With PET-OMat-S (machine-learned potential), we obtain for MgHfPtZn [P4_2/mmc] a total energy with respect to the F-43m-ordered phase of 28.32 meV per atom.